Calculated properties

Within LDA, GeTiO4 [P63mc] (remark: doubtful) is found to have a harmonic average of the effective mass of holes over crystal directions of 2.423 m₀.

InGa2Al2As5 [I-4m2] was studied in PBE+D3(BJ), where its harmonic average of the effective mass of holes over crystal directions equals 0.124 m₀.